First-principles data

(Ga, V) co-doped monoclinic Hf0.5Zr0.5O2 (P21/c) with 9.38% Ga and 9.38% V on the cation sites, 0 GPa, Hf13Zr13Ga3V3O64 quasirandom supercell, single configuration
functional: GGA-PBEsol
mean strain-clamped static permittivity, electronic plus ionic: 22.4
ε_min^S (static, smallest principal value): 17.4
median principal value of the static relative permittivity tensor, constant strain: 23.7
largest principal static εr at constant strain: 26.2

Al0.25Ga0.75N capped with SiO2 on its polar surfaces, N atom (bonded to 4 Al at 1.90 to 1.92 Å; 3.3 Å into the Al0.25Ga0.75N from the interface at the N face (000-1) of Al0.25Ga0.75N) in a stack
functional: HSE06 ΔSCF
remark: atoms' shifts narrowly missed their lab check; one small model of the interface
core-level shift (CLS) of N 1s from its mean binding energy at interior sites of the Al0.25Ga0.75N: 0.02 eV

alpha-quartz SiO2 [P3221], C on Si's site next to F on O's site, charge +1, atom: F with 1 Si at 1.60 Å, part of the defect
functional: PBEsol ΔSCF on r²SCAN geometries
remark: such values missed their lab check, which had only other elements
F 1s core-level binding energy shift relative to substitutional F on the O site in charge state +1: -2.70 eV

HCl adsorbed on silicon (100)-(2×1) with one OH and one H on every dimer, the OH groups lined up on the same side of the row, associative (non-dissociative) adsorption at 0.85 nm⁻²
functional: HSE06-D3//r²SCAN+rVV10
remark: not checked against measurements
binding energy to the surface (negative if bound): -0.54 eV

OH-terminated amorphous HfO2 (6.7 OH nm⁻²), PH3 adsorbed, surface cell area 1.19 nm²
functional: r²SCAN+rVV10
remark: one patch of a glass that a learned potential made
adsorption-induced dipole moment per cell, positive if its positive end points away from the surface: 0.13 e Å
ΔE_ZPE of adsorption: 0.06 eV
entropy of adsorption in the harmonic approximation at 250 °C and 1 bar: -125 J/(mol K)

Si(001)/SiO2 interface, model 3, Si dangling bond (backed by three Si, a centre of the Pb family) near the interface, at a depth of 0.9 Å in the Si from interface 1
functional: HSE06 hybrid DFT
remark: one site in one model; this method failed its lab check
unrelaxed charge transition level (0 → -1, initial-state geometry) with respect to the valence band top of Si: 1.26 eV
E_relax after vertical transition (0 → -1): 0.41 eV
unrelaxed charge transition level (-1 → 0, initial-state geometry) with respect to the valence band top of Si: 0.39 eV
E_relax after vertical transition (-1 → 0): 0.46 eV
total mass-weighted displacement, 0/-1: 3.0 amu^½ Å

amorphous InGaZnO4, O atom (bonded to 2 Ga and 1 Zn; 2.85 Å from the defect) at interstitial H (charge +1; as a hydroxyl; nearest metals In at 2.4 Å, Zn at 2.5 Å, Zn at 2.6 Å, In at 2.6 Å and Ga at 2.7 Å)
functional: r2SCAN meta-GGA
remark: not checked against measurements; a learned potential made the glass; without the cell's charged background, about 0.2 eV higher per unit of positive charge; with the core hole its sign may differ
initial-state chemical shift of the O 1s binding energy from its mean in the defect-free film: -0.15 eV
initial-state O 1s core-level binding energy shift relative to the same atom in the defect-free structure: 0.08 eV

Mo(110) (clean surface), reaction [CHO2]* + Mo(CO)6 → [CHO2]Mo(CO)5* + CO at a full inhibitor layer of HCOOH (bound by HCOOH → CHO2* + ½ H2; 7.2 per nm²), at a gas pressure of 10 Pa, in a 1.54 nm² simulation cell
functional: transition-state theory on optB88-vdW//r²SCAN+rVV10
remark: not checked against measurements; with estimated vibrations
Arrhenius activation energy for reaction from the adsorbed state (250 °C): 1.47 eV
log10 of the rate constant from the adsorbed state in s⁻¹ at 250 °C: -5.2
decadic logarithm of the reverse reaction rate constant, k in s⁻¹, at 250 °C: 7.9
log10 of the reaction probability per surface collision at 250 °C: -18.0

Ru(0001) (clean surface), reaction C5H7O2* + H2 → Hacac + H* at a full inhibitor layer of acetylacetone (enol) (bound by Hacac → C5H7O2* + ½ H2; 2.5 per nm²), surface cell area 1.57 nm²
functional: rev-vdW-DF2//r²SCAN+rVV10
remark: r2SCAN+rVV10 missed its lab check on layers' densities and losses
TS energy relative to separated reactants: 0.00 eV
largest step barrier relative to a minimum on the path: 0.55 eV
reaction energy with the products still adsorbed, referenced to the separated reactants: -0.06 eV
E(separated products) − E(separated reactants): 1.42 eV
overall energy change from isolated reactants to isolated products (with annealing of the surface): 1.10 eV
desorption energy of the gaseous by-product: 1.48 eV

the gas-phase dissociative electron attachment e⁻ + Se(tBu)Cl → SeCl⁻ + tBu
functional: r²SCAN-D4//ωB97X-D3(BJ)
remark: not checked against measurements
reaction threshold energy from thermochemistry at 0 K: -0.05 eV

PdAsS [P2_13, cubic], crystal structure from r2SCAN
functional: HSE06 + Boltzmann transport with a constant relaxation time
remark: the same calculation in r2SCAN missed its lab check on Hall coefficients for a constant mean free path; the mean Hall coefficient's sign depends on the scattering that is assumed
ordinary Hall effect (OHE) coefficient at 295 K (weak field, negative for electrons): -4.57 ×10⁻¹⁰ m³/C

Ta single atom on defective free-standing 1H-MoSe2 monolayer with a seven-atom vacancy (1 Mo + its 6 Se neighbours)
functional: rev-vdW-DF2 on r²SCAN+rVV10 geometries
remark: the same calculation in r2SCAN+rVV10 missed its lab check; includes a lasting relaxation of the sheet; the empty opening is metastable
maximum binding energy over all sites, relative to the free atom (positive = bound): 9.77 eV
saddle-point energy for passing through, measured from the free-atom limit: -8.98 eV
energy at the most stable site relative to an adatom on the pristine sheet: -7.43 eV
energy at the through-sheet saddle point with respect to an adatom on the defect-free sheet: -6.64 eV